Calculated properties

trigonal Pt5Se6Te4 [P-3m1, No. 164], +0.75% uniaxial deformation along [1-100]
functional: HSE06+D3(BJ)
theoretical band gap E_g: 0.00 eV

α-NiMoO4 [C2/m]
functional: HSE06
magnetic moment per atom: 0.33 μ_B/atom

hexagonal La2FeCuGe2 [P-6m2, No. 187]
functional: PET-OMat-S (machine-learned potential)
C44: 36.05 GPa
VRH Poisson's ratio: 0.286
polycrystalline longitudinal sound velocity: 4.099 km/s
S-wave velocity of the polycrystalline material: 2.246 km/s
Debye temperature Θ_D from the average sound velocity: 265.5 K

TaNbGe [P-62m]
functional: LDA
electronic DOS in a window of about ±0.2 eV centered on the Fermi energy: 0.915 states/eV per atom

monoclinic nickel digermanide [C2/m, No. 12]
functional: r2SCAN
V/N: 15.0 Å3/atom

VSn2 [Fddd]
functional: SevenNet-l3i5 (machine-learned potential)
structural energy difference relative to the P6422 form: -286.6 meV per atom

Mn2Co21B6 [Fm-3m], +1.5% biaxial strain in the (001) plane
functional: r2SCAN
electronic DOS in a window of about ±0.4 eV centered on the Fermi energy: 0.911 states/eV per atom
spin polarisation of the electronic states near the Fermi level: -54.32 %
highest spin moment of any atom: 3.587 μB

PtTl2F6 [P-3m1], -1.5% uniaxial strain along [1-100]
functional: r2SCAN
lattice parameter along the a axis: 5.899 Å
unit-cell edge length c: 4.761 Å
theoretical density: 8.222 g/cc
average distance from each atom to its closest neighbor: 2.162 Å
distance from thallium to the closest atom in its first coordination shell: 2.869 Å
d_max from Tl to its first coordination shell: 3.045 Å

tetragonal Au2AgSb [P4/mmm, No. 123]
functional: MS0
theoretical band gap E_g: 0.00 eV

Co2Pt2NiAl [C2/m], -3% uniaxial strain along [001]
functional: PET-OMat-S (machine-learned potential)
V/N: 12.8 Å3/atom

rhombohedral BiAt3 [R-3, No. 148]
functional: rev-vdW-DF2
ΔH_f: -0.54 eV atom⁻¹

Ag2Li2TiS4 [C2]
functional: PBEsol
V/N: 20.4 Å3/atom

SnPb2TeO4Br2 [Amm2]
functional: r²SCAN+SOC
directionally averaged hole effective mass (harmonic mean): 1.130 m0

Mn2Pt3Pd3 [P1]
functional: PBEsol
electronic DOS in a window of about ±0.4 eV centered on the Fermi energy: 0.906 states/eV per atom
highest spin moment of any atom: 3.475 μB

HfW2S8 [P-3m1]
functional: HSE06+D3
remark: doubtful: it relaxed to a cell whose proportions differ from the given one's by over 8%
theoretical lowest direct band-gap energy E_dir: 1.459 eV

NaBaTiBiO6 [F-43m], +1% biaxial strain in the (001) plane
functional: SCAN+rVV10
theoretical lowest direct band-gap energy E_dir: 1.032 eV